{"formula": "(CH3)3CNH2 on acac-precovered Rh(111) (1.9 acac/nm²)", "case": "1.57 nm² cell, acac: acetylacetonate", "xc": "r²SCAN+rVV10//rev-vdW-DF2", "remark": "the same calculation in rev-vdW-DF2 missed its lab check on clean surfaces; the slab's lower magnetic state isn't used; the clean surface's cell may differ in width", "coverage-induced change in adsorption energy from the clean surface (positive if weaker) [eV]": 0.08}
{"formula": "unsupported (110) slab of rutile GeO2 (space group P42/mnm) containing 6 cation layers", "case": "(2×1) surface supercell, unpassivated, 2 Y_Ge + 1 V_O per 36 Å², dopants in the top cation layer", "xc": "LDA on r²SCAN+rVV10 geometries", "remark": "not checked against measurements", "solution energy (taking up bixbyite Y2O3 and giving off rutile GeO2) [eV per Y]": -0.036, "doping-induced shift of the dopant-side vacuum level relative to the far-side vacuum level [eV]": -0.54}
{"formula": "amorphous In-Ga-Zn oxide (In:Ga:Zn = 3:2:1)", "case": "O atom (neighbours In at 2.18 Å (which has 5 O), In at 2.26 Å (6 O), In at 2.28 Å (6 O), In at 2.32 Å (5 O); 2.53 Å from the defect) at an O vacancy (charge +2; the missing O was bonded to 4 In; nearest metals In at 2.3 Å, In at 2.4 Å, In at 2.6 Å, In at 2.7 Å and Ga at 3.3 Å)", "xc": "HSE06 on r²SCAN geometries", "remark": "such values missed their lab check; a learned potential made the glass; the structure isn't a minimum in HSE06", "¹⁷O C_Q [MHz]": 4.83, "electric field gradient asymmetry parameter": 0.20}
{"formula": "Si(100)-(2×1), with one I on each dimer atom", "case": "etch step (*Si)2(*SiI)SiI + HCl(g) → (*Si)2SiICl + *SiHI (HCl breaking the Si-Si dimer bond), 1.18 nm² cell", "xc": "r²SCAN+rVV10", "remark": "includes the strain of a crowded layer", "ZPE correction to the activation energy from the adsorbed state [eV]": -0.05, "zero-point vibrational energy (ZPVE) contribution to the transition state energy relative to isolated reactants [eV]": -0.03, "ZPE correction to E_ads (before reaction) [eV]": 0.02, "ZPE correction to the reaction energy (separated reactants → product) [eV]": 0.05}
{"formula": "initially clean Cu(111) with 4.6 O atoms added per nm²", "case": "recoil ejection of CuO from the surface, kick along the outward normal to the group CuO as a whole with ligands that it shared with its neighbours, which has 9 Cu-Cu and 2 O-Cu bonds to the surface and whose Cu lies 1.10 Å below the highest atom, 0.66 nm² cell at 0 K", "xc": "PBEsol on r²SCAN geometries", "remark": "the same calculation in r2SCAN missed its lab check on differences between elements' cohesive energies", "frozen-fragment dissociation energy for loss of neutral CuO [eV]": 6.72}
{"formula": "CH3N(CH2)CH2CH(CH3)O* dissociating to CH3NCH2CH(CH3)O* + CH2* on Al/Cu-terminated θ-CuAl2 (101)", "xc": "RPBE//rev-vdW-DF2", "remark": "the surface itself rearranges", "barrier height from the adsorbed reactant to the transition state [eV]": 1.23}
{"formula": "α-cristobalite SiO2(101) slab with single (Q3) silanols at a coverage of 4.9 nm⁻²", "case": "C atom (in C4H12NO3Si; bonded to 3 H and O) of the adsorbed product of the step O-SiMe2(NMe2)* + O3 → O-SiMe(NMe2)(OOOMe)* (earlier: SiMe2(NMe2)2 binds at O-H and loses NMe2 as HNMe2), coverage 0.61 × 10¹⁴ cm⁻²", "xc": "r²SCAN+rVV10", "remark": "the product may have lower forms", "interatomic distance between bonded C and H atoms [Å]": 1.09, "interatomic distance between bonded C and O atoms [Å]": 1.43, "vertical offset Δz from the highest non-H atom of the pre-adsorption surface [Å]": 1.3}
{"formula": "amorphous Ga-Zn oxide (Ga:Zn = 1:2)", "case": "Zn atom (neighbours O at 2.00, 2.00, 2.02, 2.13 and 2.23 Å; nearest metal Ga at 2.99 Å; 4.88 Å from the defect) at an O vacancy holding one H (charge 0; as H on metal; the missing O was bonded to 1 Ga and 2 Zn; nearest metals Zn at 1.7 Å, Ga at 1.9 Å, Zn at 2.3 Å, Zn at 3.2 Å and Zn at 3.4 Å)", "xc": "LAK on r²SCAN geometries", "remark": "a learned potential made the glass; it may ionize in a larger cell; this form is never the stable one in HSE06", "local s spin magnetization inside the PAW sphere [electrons]": 0.004, "np↑ − np↓ within the atomic PAW sphere [electrons]": 0.003, "d component of the site-projected spin magnetisation (PAW sphere) [electrons]": 0.002}
{"formula": "cubic In2O3 (space group Ia-3) in which Ta replaces 1.56% of the In atoms (4.8×10²⁰ cm⁻³)", "case": "periodically repeated neutral dopants, site with 6 O neighbors and point symmetry 2, r2SCAN lattice constants of the pristine host, no SOC", "xc": "TASK on r²SCAN geometries", "remark": "not checked against measurements; another form is close in energy, and other methods may prefer it", "shift caused by doping in the lowest of the levels split from the top of the valence band [eV]": -0.213, "spectral weight carried by the lowest component of the split valence band maximum [%]": 19, "ΔE on doping of the 2nd-lowest split VBM level [eV]": -0.002, "weight of the second-lowest split VBM level in the spectral function [%]": 76}
{"formula": "H-covered Ge(111) with one adatom bound to each topmost Ge", "case": "etch step (*Ge)3Ge• + BCl3(g) → (*Ge)3GeCl + BCl2(g) (the dangling bond taking Cl from BCl3), simulation cell of 1.25 nm²", "xc": "r²SCAN+rVV10", "remark": "not checked against measurements; a state is metallic, and so sensitive to the k-mesh", "reactant adsorption energy (negative if bound) [eV]": -0.65}
{"formula": "gas-phase ligand exchange between RuOF4 and SiH2Cl2 to form RuOClF3 and SiH2ClF", "xc": "PBE0-D3(BJ) on a saddle from the learned potential OrbMol-v2", "remark": "not checked against measurements; DFT didn't confirm this saddle", "electronic energy of the transition structure in step 1 of the 2-step singlet mechanism referenced to the isolated reactants [kJ mol⁻¹]": 17.7}
{"formula": "GaAs (gallium monoarsenide)", "case": "complex of As on the Ga site and Ga on the As site, defect charge -1, electron spin 1/2, point symmetry close to C_3v", "xc": "PBEsol on HSE06 geometries", "remark": "this charge is never the stable one", "net spin magnetization summed over all As sites [electrons]": 0.69, "net spin magnetization summed over all Ga sites [electrons]": 0.31}
{"formula": "a free-standing (0001) film of 6 cation layers cut from wurtzite (P63mc) GaN", "case": "2×2 cell, with 1 × (F⁻ added on the positive face and H⁺ added on the negative face) per 35 Å² cell", "xc": "r²SCAN+rVV10", "remark": "not checked against measurements; the relaxation didn't fully converge; without spin, though a triplet is lower in r2SCAN+rVV10; it may have no barrier to the lower form; only metastable", "ratio of mid-film to bulk polar displacement along the bulk polar direction [%]": 90, "modulus of the in-plane polar displacement uIP (cations relative to anions, slab centre) [Å]": 0.000, "surface-normal component of the polar displacement at mid-thickness (cations vs. anions, toward the positive face) [Å]": 0.573}
{"formula": "AlN (aluminium nitride)", "case": "complex of a C substitutional on N and an Y substitutional on Al, energetically preferred configuration in each charge state", "xc": "DFT (r2SCAN)", "remark": "not checked against measurements", "lowest eigenvalue of the elastic dipole tensor in charge state +3, with the Fermi level at the VBM (positive for lattice expansion) [eV]": 16.2, "intermediate principal value of the elastic dipole tensor (positive = expansive) for charge state +3, Fermi level at the VBM [eV]": 19.1, "highest principal component of the elastic dipole tensor, P_max (charge state +3, Fermi level at the valence band maximum, positive for expansion of the host) [eV]": 38.2}
{"formula": "H atom adsorbed on the mixed Al/Ir-terminated IrAl(110) surface with 11.7 H/nm² preadsorbed", "case": "in-plane cell area 1.02 nm²", "xc": "rev-vdW-DF2", "nearest-neighbour H_ads–Ir_surf distance [Å]": 1.63}
{"formula": "Al2SbAs", "sg": "P-4m2", "case": "interstitial K, an ordered alloy", "xc": "HSE06 + a hydrogenic model with r²SCAN's band mass", "remark": "a lower state may be missing; spin-orbit coupling matters here, and is left out; this method missed its lab check", "(1+/0) donor level above the valence band [eV]": 1.32, "(1+/0) donor level below the conduction band [eV]": 0.02}